## interstitial O in amorphous InGaZnO4 (cooled at 270 K/ps), at a site where it rests at charge 0 as a peroxide ion, with O bonded to In at 2.17 Å, In at 2.23 Å, In at 2.24 Å, and O bonded to Ga at 1.90 Å, In at 2.25 Å
DFT-HSE06 results
remark: a learned potential made the glass; not checked against measurements, and a related check on crystals missed; a single hole may be bound too weakly; one site in one model; a lower form of another sort isn't counted
correlation energy U: -0.84 eV